| formula | space group | method | result |
|---|---|---|---|
| HfZnAl2 | Cmcm | r2SCAN | V/N 16.7 Å3/atom |
| Hg₃GeO₄ | P1, triclinic | r2SCAN | ε_s 9.9 |
| strontium tin arsenide (Sr₅Sn₂As₆) | Pbam, orthorhombic | HSE06 | calculated bandgap 0.68 eV |
| Ag₂GeS₃ | Cc, monoclinic | full matrix elements in PBEsol, on HSE06's bands | electron mobility calculated with full electron–phonon matrix elements 250 cm²/Vs |